r2SCAN+rVV10 gives the (0001) surface of wurtzite (P63mc) ZnO (with water at a chemical potential of -1.5 eV from a free molecule's energy at 0 K, lowest termination found, mean of both sides, with OH⁻ added on the polarization's positive face and H⁺ added on its negative one) (remark: this method missed its lab check) a surface energy γ of 1.28 J/m^2.
r2SCAN+rVV10 gives the (010) surface of non-polar orthorhombic (Pbcn) ZrO2 (with water at a chemical potential of -1.0 eV from a free molecule's energy at 0 K, lowest termination found) (remark: this method missed its lab check; the Pbcn crystal isn't quite a minimum) a surface energy γ of 1.20 J/m^2.